1. toluene adsorbed on bare Cu(111), coverage 1.14 per nm², intact: r2SCAN+rVV10 Bader net charge on the adsorbed molecule or its fragments 0.01 e, change in surface work function due to the adsorbate -1.07 eV
2. the gas-phase dissociative ionization e⁻ + CHFBr → CFBr + H⁺ + 2 e⁻: ωB97M-V//ωB97X-D3(BJ) (remark: not checked against measurements) 0 K thermochemical limit for the reaction 16.65 eV
3. second transition state in the aqueous cleavage of the Si-O bond of Si(NH2)(OH)2-OSiH3 (a cluster model of silicon oxynitride) by water (helped by H3PO4), 3 further explicit waters, etchant at 1 mol/L, associative path; at this point: H transfer: ωB97M-V/SMD//B3LYP-D4 Si-O Wiberg bond order (bond to the leaving group) 0.68, charge of the central Si in Knizia's intrinsic atomic orbital scheme 1.86 e, IAO atomic charge on the departing O atom -1.02 e
4. rock-salt TiN in Fm-3m, V_Ti-W_Ti complex, at the global minimum of its migration energy profile: r2SCAN (remark: a rival form or path lies close; not checked against measurements) defect relaxation volume -2.4 Å^3
5. first intermediate in the aqueous cleavage of the Si-O bond of SiF3-OPO(OH)2 (a cluster model of phosphosilicate glass) by HF with H3O⁺, 3 further explicit waters, etchant at 1 mol/L, its parts already together, associative path; at this point: adduct: B3LYP-D4/C-PCM Si(central)–O(leaving) bond length 1.671 Å
6. amorphous Si3N4 with 4.3 F and 4.3 NH per nm², etch step (*N)2SiF2 + H2O(g) → (*N)SiF2(OH) + *NH (H2O breaking the Si-N back bond; once the site has reacted with 1 HF), at a site where one Si atom starts bonded to F at 1.58, F at 1.58, N at 1.73, N at 1.74 Å, 1.16 nm² cell: RPBE//r2SCAN+rVV10 (remark: r2SCAN+rVV10 missed its lab check on barriers; its edge-sharing tetrahedra may be unusually reactive; one patch of a glass that a learned potential made; one site of one small amorphous model; the surface is metastable, as it has a lower form) intrinsic barrier from the adsorbed state 1.53 eV, E_TS relative to the separated reactants 1.38 eV, barrier height for the reverse reaction 1.64 eV
7. SiHI* ⟶ SiI* + H* dissociation on the mixed Ru/Si-terminated (110) facet of RuSi (CsCl type): rev-vdW-DF2 (remark: this method missed its lab check) activation energy from the adsorbed reactant 0.32 eV
8. perovskite (CaTiO₃)_8 containing 5 substitutional Zr at Ti positions, SG P1, 1 SQS cell, unstressed: DD-PBE0 on r2SCAN+rVV10 geometries (remark: not checked against measurements) computed energy gap 4.88 eV
9. CH₃CH₂I* → CH₃CHI* + H* on Ir(111): r2SCAN+rVV10//rev-vdW-DF2 (remark: the same calculation in rev-vdW-DF2 missed its lab check; a reactant or product has no intact minimum) activation energy from the adsorbed reactant 0.77 eV, apparent activation barrier, referenced to the gas-phase reactant -0.64 eV
10. the gas-phase dissociative ionization e⁻ + Ir(C5Me5)(C2H4) → Ir(C5Me5) + C2H4⁺ + 2 e⁻: ωB97M-V//ωB97X-D3(BJ) (remark: not checked against measurements; a ground state's spin is unsure) 0 K thermochemical limit for the reaction 13.20 eV
11. methylated amorphous SiO2 (a model of SiOCH), with 2.8 Si-CH3 and 1.4 OH per nm², reaction O-H* + Ru(acac)3 → O-Ru(acac)2* + Hacac (Ru(acac)3 = tris(acetylacetonato)ruthenium) at a full inhibitor layer of acetic acid (bound by AcOH + OH* → C2H3O2* + H2O; 0.7 per nm²), 1.45 nm² cell, gas at 10 Pa: transition-state theory on HSE06-D3(BJ)//r2SCAN+rVV10 (remark: not checked against measurements; one patch of a glass that a learned potential made; the slab may have a lower form; with estimated vibrations) base-10 logarithm of the reverse rate coefficient in s⁻¹ at 250 °C 1.6, Arrhenius activation energy for desorption of the gaseous product at 250 °C 1.18 eV, 250 °C desorption rate constant of the gaseous product, as log10(k/s⁻¹) 6.4, log10 of the fraction of impinging molecules that react at 250 °C -22.6
12. bare Ru(0001) slab, C atom (in C2H6ClSi; bonded to 3 H and Si) of reacted SiMe2Cl2 (split into C2H6ClSi (on Ru) and Cl (on Ru)), adsorbed at an areal density of 0.99/nm²: RPBE ΔSCF on r2SCAN+rVV10 geometries (remark: not checked against measurements; other products may be lower) core-level C 1s binding-energy shift (relative to C bonded to 3 H and Si in gaseous SiMe2Cl2, after adding the adsorbate-free surface's work function) -1.77 eV
13. H interstitial in amorphous In-Zn-O (In:Zn = 1:2), mean across sites: DD-PBE0 (remark: a learned potential made the glass; not checked against measurements) lowest single-hop barrier, charge +1, proton hopping to another O 0.81 eV
14. elementary step C₂H₂* + O* → CHC* + OH* on Pt(111): RPBE//rev-vdW-DF2 (remark: not checked against measurements) ΔE_rxn (species adsorbed separately) 0.69 eV
15. Be/Ge co-substituted wurtzite GaN with cation-site fractions of 8.33% Be and 8.33% Ge, fully relaxed, single Ga₄₀Be₄Ge₄N₄₈ SQS: r2SCAN (remark: not checked against measurements) piezoelectrically stiffened longitudinal sound velocity along the c axis 8.18 km s⁻¹
16. substrate-free ultrathin film of anatase-type TiO₂ (parent space group I41/amd, (101) orientation, 4 cation layers), both in-plane lattice parameters strained by -2%, bare faces: r2SCAN+rVV10 (remark: not checked against measurements) effective coordination number in cation layer 1 from the surface, averaged over both faces 5.1, effective coordination number in cation layer 2 from the surface, averaged over both faces 5.9
17. attack of HF₂⁻ in water that breaks the Si-Si bond (SiH₂-SiH₂) of cyclic SiH₂(SiH₂)₃ (an a-Si cluster model), extra explicit waters: 3, etchant: 1 M, mechanism: associative: PBE0-D3(BJ)/SMD//B3LYP-D4 (remark: this method missed its lab check) Gibbs free energy barrier at 25 °C (largest rise from the reactants or any preceding minimum) 61.1 kJ mol⁻¹, log10 of the pseudo-first-order Eyring rate constant per bond in s⁻¹ at 25 °C and 1 mol/L etchant 2.1
18. amorphous In-Ga-Zn-O (In:Ga:Zn = 1:1:2), O atom (neighbours Ga at 1.83 Å (which has 4 O), Ga at 1.84 Å (4 O), In at 2.32 Å (5 O); 2.65 Å from the defect) at interstitial H (charge -1; as H on metal; nearest metals Zn at 1.7 Å, In at 1.9 Å, Zn at 3.2 Å, Ga at 3.3 Å and Ga at 3.3 Å): LAK on r2SCAN geometries (remark: such values missed their lab check; a learned potential made the glass; usually not the lowest form at this charge) oxygen-17 quadrupolar coupling C_Q 4.57 MHz, EFG asymmetry parameter η 0.53
19. H-covered Si(001)-2×1, strained by −3.0% in its plane, reaction Si2H6(g) + H* → SiH3* + SiH4(g) (exchange with a surface group; the molecule's Si atom gives one of its own H atoms to the leaving group, and takes the surface's) at a surface Si atom, 2.22 nm² cell: r2SCAN+rVV10 (remark: not checked against measurements) pre-reaction adsorption energy, negative when bound -0.29 eV, net reaction energy including product desorption, from separated reactants to separated products -0.28 eV, pre-desorption reaction energy, from separated reactants to adsorbed products -0.43 eV, E_des of the gaseous product 0.15 eV
20. the gas-phase dissociation Mo(NtBu)F2 → MoF2 + NtBu: r2SCAN-D4//ωB97X-D3(BJ) (remark: not checked against measurements) bond dissociation energy at 0 K 4.84 eV
21. amorphous Al₂O₃ surface with an OH density of 7.2 nm⁻², reaction [C4H4N]* + MoCl5 → Cl* + [C4H4N]MoCl4 at a full inhibitor layer of pyrrole (bound by pyrrole + OH* → C4H4N* + H2O; 2.7 per nm²), less one molecule per cell,, A = 1.11 nm², P = 10 Pa: transition-state theory on HSE06-D3(BJ)//r2SCAN+rVV10 (remark: not checked against measurements; from a constrained structure, not a true saddle; one patch of a glass that a learned potential made; the slab has a lower form; with estimated vibrations) log10 of the fraction of impinging molecules that react at 400 °C 0.0
22. Rh in Fm-3m, La on Rh's site at the top of the slip by 1/6[11-2] on (111): r2SCAN Bader charge on La at the site closest to the fault plane 1.21 e, nearest-neighbour distance of La at the site closest to the fault plane 2.716 Å, Q_Bader(La), far from the fault 1.19 e, shortest interatomic distance to La at a site far from the fault 2.765 Å, defect relaxation volume away from the fault, in the bulk-like region 13.2 Å^3
23. the reaction MoCl5(g) + 5/4 Si2H6(g) → Mo(s) + 5/2 SiCl2(g) + 15/4 H2(g): ωB97M-V with measured sublimation enthalpies (remark: this method missed its lab check) enthalpy of reaction at 298 K -1.73 eV
24. the (101) surface of tetragonal (P42/nmc) Hf0.5Zr0.5O2, indexed on the primitive cell, with water at a chemical potential of -1.0 eV from a free molecule's energy at 0 K, lowest termination found: r2SCAN+rVV10 (remark: this method missed its lab check) surface energy 1.12 J/m²
25. amorphous Ga₂O₃ (a-Ga₂O₃), H atom (neighbours Ga at 1.62 Å (which has 4 O), Ga at 2.13 Å (3 O); nearest O at 2.60 and 2.74 Å) at an O vacancy holding one H (charge 0; as H on metal; the missing O was bonded to 3 Ga; nearest metals Ga at 1.8 Å, Ga at 2.0 Å, Ga at 2.2 Å, Ga at 3.2 Å and Ga at 3.3 Å): HSE06 on r2SCAN geometries (remark: not checked against measurements; a learned potential made the glass; this form is never the stable one in HSE06) ¹H isotropic hyperfine parameter a 33 MHz, ¹H A-tensor principal value (smallest by absolute value) 22.9 MHz, ¹H hyperfine interaction along the principal axis of second-strongest coupling 24.8 MHz, ¹H A-tensor principal value (largest by absolute value) 51.1 MHz
26. second intermediate in the aqueous cleavage of the Si-O bond of Si(NHSiH3)(OSiH3)(OH)-OSiH3 (a cluster model of silicon oxynitride) by water (helped by H3PO4), 3 further explicit waters, etchant at 1 mol/L, associative path; at this point: adduct: ωB97M-V/SMD//B3LYP-D4 Si-O Wiberg bond order (bond to the leaving group) 0.68, charge of the central Si in Knizia's intrinsic atomic orbital scheme 1.85 e, IAO atomic charge on the departing O atom -1.02 e
27. hexagonal Pd₂Si in P-62m, single Pd self-diffusion hop by the vacancy mechanism, migration path starting at Pd on 3f and ending at Pd on 3g, path vector -0.34a + 0b + 0.5c, length 2.82 Å: RPBE + a wind-force scattering model (remark: the same calculation in r2SCAN missed its lab check; the crystal distorts easily, so it may depend on the cell; its sign is often wrong in transition metals) electromigration wind-force coefficient K, Z*_wind × ρ, with j parallel to the jump vector (negative = force in the direction of electron flow) -193 uOhm cm
28. amorphous In-Ga-O with In:Ga = 1:1, O atom (neighbours Ga at 1.82 Å (which has 4 O), Ga at 2.05 Å (5 O), In at 2.19 Å (5 O); 2.48 Å from the defect) at an O vacancy holding one H (charge -1; as H on metal; the missing O was bonded to 1 In and 2 Ga; nearest metals In at 1.5 Å, Ga at 1.7 Å, Ga at 2.7 Å, Ga at 3.5 Å and In at 3.7 Å): r2SCAN (remark: not checked against measurements; a learned potential made the glass; metals trap two of the electrons, and in HSE06 such forms are almost never as stable as charge +1; without the cell's charged background, about 0.2 eV higher per unit of positive charge; with the core hole its sign may differ) initial-state O 1s core-level binding energy shift relative to the O average in the defect-free film -0.51 eV, initial-state O 1s core-level binding energy shift relative to the same atom in the defect-free structure -0.78 eV
29. amorphous In-Ga-Zn-O (In:Ga:Zn = 1:2:1), O atom (bonded to 2 In and 2 Zn; 3.80 Å from the defect) at interstitial H (charge -1; as a hydroxyl; nearest metals Ga at 2.5 Å, Ga at 2.6 Å, Ga at 2.6 Å, Ga at 2.6 Å and In at 2.6 Å): HSE06 on r2SCAN geometries (remark: such values missed their lab check; a learned potential made the glass; metals trap two of the electrons, and in HSE06 such forms are almost never as stable as charge +1) oxygen-17 quadrupolar coupling C_Q -1.49 MHz
30. amorphous In-Ga-Zn-O (In:Ga:Zn = 2:1:1), Zn atom (neighbours O at 1.91, 1.93 and 1.99 Å; H at 1.73 Å; nearest metal Zn at 2.94 Å; 1.73 Å from the defect) at an O vacancy holding one H (charge -1; as H on metal; the missing O was bonded to 3 In and 1 Zn; nearest metals Zn at 1.9 Å, In at 2.2 Å, In at 2.2 Å, In at 2.8 Å and Zn at 3.5 Å): LAK on r2SCAN geometries (remark: such values missed their lab check; a learned potential made the glass; it may ionize in a larger cell; metals trap two of the electrons, and in HSE06 such forms are almost never as stable as charge +1; the sign means little, as η is near 1) ⁶⁷Zn quadrupole coupling C_Q (eQV_zz/h) -16.4 MHz, EFG asymmetry parameter η 0.91
31. Σ = 17 [001](410) symmetrical tilt boundary in NaCl-type MgO: r2SCAN (remark: not checked against measurements) work of separation into two free surfaces 1.22 J m-2
32. amorphous InGaZnO4, Zn atom (neighbours O at 1.92, 1.92, 2.09 and 2.32 Å; nearest metal Zn at 2.83 Å; 2.21 Å from the defect) at an O vacancy (charge +1; the missing O was bonded to 1 In, 1 Ga and 2 Zn; nearest metals Ga at 1.9 Å, Zn at 2.2 Å, Zn at 2.3 Å, In at 2.4 Å and Zn at 3.3 Å): LAK on r2SCAN geometries (remark: a learned potential made the glass; it may ionize in a larger cell; this form is never the stable one in HSE06) s-projected atomic spin population (PAW sphere) 0.005 electrons, p component of the local spin magnetization in the PAW sphere 0.011 electrons, atomic d spin population ρ_d within the PAW radius 0.016 electrons